Simulation summary

evGW@r2SCAN predicts that Ba$_{2}$BO$_{3}$Br (P-3m1, no. 164) has a calculated max. energy gap near E$_{F}$ of 5.501 eV and a calculated HOMO-LUMO gap of 5.501 eV.
optB88-vdW gives Cl at the S position (ClS) (site 2 of 5) in a sheet of ZrSn$_{4}$S$_{10}$ (1 of 20 replaced) a calculated max. energy gap near E$_{F}$ of 0.657 eV and a calculated HOMO-LUMO gap of 0.000 eV.
HSE gives Si at the P position (SiP) (site 2 of 3) in Cu$_{4}$P$_{3}$Se$_{4}$ (P-1, no. 2) (1 of 12 replaced) a calculated max. energy gap near E$_{F}$ of 1.600 eV and a calculated HOMO-LUMO gap of 0.000 eV.
r2SCAN0 gives Mg$_{3}$Zn$_{5}$O$_{8}$ (R3m, no. 160) a calculated max. energy gap near E$_{F}$ of 3.904 eV and a calculated HOMO-LUMO gap of 3.904 eV.